DFT results

1. interstitial N at the asymmetric 70° grain boundary (10 -6 -4 1)/(8 -6 -2 -9) in hcp Ru, site ranked 42 of 130 from the most stable by a learned potential, 0.99 solute atoms per nm²: RPBE (remark: not checked against measurements) segregation energy relative to the most stable bulk Ru site (negative = bound) -1.07 eV